ScLi2Sb (P4/mmm), on the lattice of ScAg2Sb
functional: PBEsol
in-plane ρλ product: 20.64 10⁻¹⁶ Ω m²
ρ0λ along c: 52.16 10⁻¹⁶ Ω m²

LuAsS₂ (Cm)
functional: PBEsol
average distance from the Lu site to its 6 nearest neighbors: 2.649 Å

RbCsI₂S₆ (Pm)
functional: PBEsol
ΘD (elastic): 166.2 K

intermetallic VPd (Pmma)
functional: HSE06
electronic density of states near the Fermi level (within about 0.2 eV): 0.912 states/eV per atom
mean magnitude of the group velocity on the Fermi surface: 3.717 10⁵ m/s

Hg2GeSiAs4 (I-4)
functional: PBEsol
formation enthalpy: 0.0 eV/atom

TaSi₂C₃ (Imm2)
functional: PBEsol
electronic density of states near the Fermi level (within about 0.2 eV): 0.348 states/eV per atom
shear modulus (VRH average): 89.28 GPa
Young's modulus (Voigt–Reuss–Hill average): 234.7 GPa
Poisson's ratio (Voigt–Reuss–Hill average): 0.314
longitudinal wave speed cL in a polycrystal: 7.074 km s⁻¹
shear sound speed (polycrystalline): 3.682 km s⁻¹

ScIn4N5 (I-4m2)
functional: DD-PBE0
theoretical energy band gap: 1.0 eV

Cd₅SSe₂Te₂ (R3m)
functional: r²SCAN+SOC
electronic density of states near the Fermi level (within about 0.2 eV): 0.162 states/eV per atom

rubidium lutetium bromide (Rb₃LuBr₆) (R-3)
functional: PBEsol
remark: without LO-TO splitting
highest-frequency Γ mode without LO–TO splitting: 165 cm^-1

intermetallic WNi₄ (I4/m), -2% [100] uniaxial strain
functional: PBEsol+DMFT
maximum dynamically screened moment of a d shell in the paramagnetic state: 0.098 Bohr magnetons
largest instantaneous d-electron local moment: 1.043 Bohr magnetons
m*/m_band: 1.375

Y4Ti4Si3Ge (I4mm)
functional: r2SCAN
electronic density of states near the Fermi level (within about 0.4 eV): 0.942 states/eV per atom
highest zone-center phonon frequency of the computed cell: 307.0 cm^-1
energy of mixing ΔE_mix (reference states: YTiGe and YTiSi, both in space group P4/nmm): -0.255 meV atom⁻¹

lanthanum rhodium zinc germanide (LaRhZnGe₂) (I-4m2)
functional: PBEsol
lowest q = 0 optical phonon frequency ν_opt (minus sign if imaginary): 58.90 cm^-1
phonon contribution to the basal-plane electrical resistivity at room temperature: 63.09 micro-ohm cm
phonon-limited resistivity along the c axis at room temperature: 42.28 micro-ohm cm
EPC constant λ: 0.584
electron mean free path at room temperature: 3.711 nm

intermetallic TiPtAu (I4mm)
functional: PBEsol
cell length a: 3.338 Å
unit-cell edge length c: 8.513 Å
mass density: 15.40 g/cm³
mean nearest-neighbour distance: 2.690 Å

intermetallic ZnPt₂In (Pmm2)
functional: BEEF-vdW
remark: without LO-TO splitting
highest-frequency Γ mode without LO–TO splitting: 177 cm^-1

intermetallic Ti₂TaAl₃ (Cmmm)
functional: MS2
electronic density of states near the Fermi level (within about 0.2 eV): 0.635 states/eV per atom

barium calcium iridium germanide (BaCaIr₂Ge₆) (Amm2)
functional: PBEsol
formation enthalpy: -0.6 eV/atom